- GaS (R-3m), Mo substituting for S, 1 in 14: r2SCAN+rVV10 ΔE_sub 5.4 eV
- SrSeO4 (#14): r2SCANh theoretical widest DOS gap near the Fermi level EF 5.756 eV, theoretical energy separation between the highest filled and lowest empty states 5.756 eV
- Mg5Zn (#155): DFT-HSE06 (remark: doubtful) DOS near EF (about ±0.4 eV) 0.279 states/eV per atom
- LaRh2Zn5 (Immm): PBEsol+DMFT largest screened d-shell local moment in the paramagnetic phase 0.015 Bohr magnetons, largest instantaneous d-shell magnetic moment 1.026 Bohr magnetons, mass enhancement m*/m 1.036
- Mg2LaPt (010) (#63), 10.3 Å film: r2SCAN+SOC DOS near EF (about ±0.2 eV) 0.608 states/eV per atom
- full-Heusler ScAu2Al, neutral Al-on-Sc antisite defect, 32-atom cell: DFT-PBEsol DOS near EF (about ±0.4 eV) 0.415 states/eV per atom
- Ta2Mo (C2/m), (100) surface, 4.0 Å film: DFT-r2SCAN theoretical band-gap energy 0.0 eV
- Au5Ag (#123): optPBE-vdW DOS near EF (about ±0.4 eV) 0.301 states/eV per atom
- UNi4In (#216), Ge incorporated on the In sublattice, 1 in 4: DFT (LDA) (remark: doubtful) net spin magnetization integrated over the cell 0.005 Bohr magnetons
- ordered TaW0.8Mo0.2 (#123): PET-OMAD-S (machine-learned potential) stiffness matrix element C44 56.26 GPa, Voigt-Reuss-Hill Poisson ratio ν_VRH 0.383, vL (polycrystal) 4.189 km/s, polycrystalline transverse sound velocity 1.826 km/s, Debye temperature ΘD from the average sound velocity 241.2 K
- Ti5Se4 (#87), Nb incorporated on the Ti sublattice (7-fold site), 1 in 15: DFT-HSE06 (remark: doubtful: it includes the strain energy of another functional's geometry) ΔE_sub 0.4 eV
- Ba4LaO5 (100) (#79), 12.8 Å film: DFT-r2SCAN surface energy per unit area 0.6 J m-2
- LaScCu4 (P6/mmm), (10-10) surface, 3.7 Å film: rev-vdW-DF2 (remark: doubtful) DOS near EF (about ±0.2 eV) 0.980 states/eV per atom
- Co4Ni3 (#176), neutral vacancy on the Ni sublattice, 28-atom cell, Ni-rich: SOGGA (remark: doubtful: it includes the strain energy of another functional's geometry) defect formation enthalpy ΔHf 2.1 eV
- ScFeGa3 (#221), Si incorporated on the Ga sublattice (10-fold site), 1 in 18: DFT-r2SCAN DOS near EF (about ±0.4 eV) 0.456 states/eV per atom, degree of spin polarisation around EF -19.98 %, net spin magnetization integrated over the cell 6.258 Bohr magnetons, maximum spin magnetic moment on a single atom 1.391 Bohr magnetons
- GaAl3P2As2 (11-20) (#156), 3.9 Å film: HISS theoretical band-gap energy 3.0 eV
- Nb14WFe (#123), neutral vacancy on the Nb sublattice (site 4 of 5), 32-atom cell: DFT-r2SCAN (remark: doubtful) net spin magnetization integrated over the cell 1.547 Bohr magnetons
- YScCu2Ga2 (#164), Ta incorporated on the Sc sublattice, 1 in 6: DFT-HSE06 ΔE_sub 1.5 eV
- Hf3Si (Pm-3m), (111) surface, 12.2 Å film: DFT-HSE06 theoretical band-gap energy 0.0 eV
- L10 VRh (101), 6.5 Å film: DFT-PBEsol surface energy per unit area 2.7 J m-2
- Ta2MoGa2 (P4/mbm), (100) surface, 13.4 Å film: vdW-DF2 DOS near EF (about ±0.2 eV) 0.625 states/eV per atom
- Al2NP (010) (#8), 6.9 Å film: DFT-PBEsol ionisation energy 5.5 eV
- ordered In0.8Al0.2N (#119): MACE-MPA-0 (machine-learned potential) volume 15 Å³ per atom
- HfZrBi (#107): optB86b-vdW DOS near EF (about ±0.2 eV) 0.910 states/eV per atom, mean magnitude of the group velocity on the Fermi surface 2.889 10⁵ m/s